Simulation summary

We ran rVV10 on the Ge_{Sb} defect in rhombohedral BiSbAs2 [R3m] (1 in every 7 substituted) and found that its substitutional energy is 0.09 eV. We ran r2SCAN on a (0 0 1) slab of orthorhombic titanium zinc nitride (Ti2ZnN) [Cmcm] (6.2 Å thick film) and found that its average nearest-neighbor distance is 2.161 angstrom, its vertical distance between the film's topmost and bottommost nuclei is 4.355 angstrom and its closest atom–atom distance is 2.009 angstrom. We ran PBEsol on V7Cr [I4/mmm] (remark: without LO-TO splitting) and found that its highest Γ-point phonon frequency is 286 cm^-1. When Ge substituting for P in In4NPAs2 [Pmm2] (1 in 4) is calculated with r²SCAN+rVV10 (remark: doubtful: it includes the strain energy of another functional's geometry), the substitutional energy is 1.49 eV.